Computed values

According to ωB97M(2)//PBE0-D3(BJ), the gas-phase reaction SiH3OCH(CH2N(CH3)2)(CH3) → SiHOCH(CH2N(CH3)2)(CH3) + H2 (remark: the same calculation in ωB97M-V missed its lab check on main-group barriers) has a ΔH‡(298 K), single step of 263.1 kJ/mol. At the CCSD(T)//PBE0-D3(BJ) level, the gas-phase reaction InMe2(iBu) → InHMe2 + Me2C=CH2 (remark: not checked against measurements) shows a one-step activation enthalpy at 298 K of 133.1 kJ/mol. At the r²SCAN-D4//ωB97X-D3(BJ) level, the homogeneous gas-phase silylation step MoO2F2 + SiH4 → MoO2(SiH3)F + HF (remark: not checked against measurements) shows a 298 K activation enthalpy for the singlet channel measured from the separated-reactant asymptote of 152.6 kJ/mol. According to ωB97M-V//PBE0-D3(BJ), the gas-phase reaction GeH3(NiPr2) → GeH2 + HNiPr2 (remark: not checked against measurements) has a one-step activation enthalpy at 298 K of 214.2 kJ/mol, a ΔG‡ (298 K, 1 bar), one step of 215 kJ/mol, a ΔG‡ (500 K, 1 bar), one step of 216 kJ/mol and a ΔG‡ (700 K, 1 bar), one step of 216 kJ/mol. At the PW6B95-D3(BJ)//ωB97X-D3(BJ) level, the homogeneous gas-phase silylation step TaCl5 + SiHCl3 → Ta(SiCl3)Cl4 + HCl (remark: not checked against measurements) shows a 298 K activation enthalpy for the singlet channel measured from the separated-reactant asymptote of 133.6 kJ/mol. According to optB88-vdW//PBE0-D3(BJ), the gas-phase reaction Sc(MeCp)3 → Sc(cyclo[C(CH2)CHCHCHCH])(MeCp) + MeCpH (MeCpH: 1-methylcyclopentadiene) (remark: the same calculation in ωB97M-V missed its lab check on main-group barriers; the saddle lies below the separated products; a bond opens before this saddle, over an unknown barrier) has a ΔH‡(298 K), single step of 141.6 kJ/mol. According to ωB97M-V//PBE0-D3(BJ), the gas-phase reaction Ge(NEtMe)4 → GeH(NEtMe)3 + MeN=CHMe (remark: not checked against measurements) has a one-step activation enthalpy at 298 K of 293.4 kJ/mol, a ΔG‡ (298 K, 1 bar), one step of 292 kJ/mol, a ΔG‡ (500 K, 1 bar), one step of 291 kJ/mol and a ΔG‡ (700 K, 1 bar), one step of 289 kJ/mol. At the PBE0-D3(BJ)//ωB97X-D3(BJ) level, the addition reaction MoOF4 + HI → Mo(OH)F4I in the gas phase (remark: not checked against measurements) shows a 298 K activation enthalpy for the singlet channel measured from the separated-reactant asymptote of 102.3 kJ/mol. At the PBE0-D3(BJ) level, the gas-phase reaction cyclo[C(CH3)(SiH3)CHCHCHCH] → cyclo[C(CH2)CHCHCHCH] + SiH4 (remark: the same calculation in ωB97M-V missed its lab check on main-group barriers) shows a ΔH‡(298 K), single step of 280.4 kJ/mol and an activation entropy at 298 K and 1 bar (one step) of -3 J/(mol K). According to r²SCAN-D4//PBE0-D3(BJ), the gas-phase reaction Si(NMe2)3(NEtMe) → SiH(NMe2)3 + MeN=CHMe (remark: not checked against measurements) has a one-step activation enthalpy at 298 K of 288.8 kJ/mol. According to ωB97M(2)//PBE0-D3(BJ), the gas-phase reaction Zn(OMe)2 + NH3 → Zn(NH2)(OMe) + MeOH (remark: not checked against measurements; the saddle lies below the separated products; the reactants first form a complex; the barrier from the reactants' complex may be much higher) has a ΔH‡ (298 K), one step, relative to separated reactants of -7.2 kJ/mol. At the ωB97M(2)//ωB97M-V level, the gas-phase reaction Hf(MeCp)2Me(OMe) + NH3 → Hf(MeCp)2Me(NH2) + MeOH (remark: not checked against measurements; the barrier from the reactants' complex may be much higher) shows a ΔH‡ (298 K), one step, relative to separated reactants of 73.9 kJ/mol.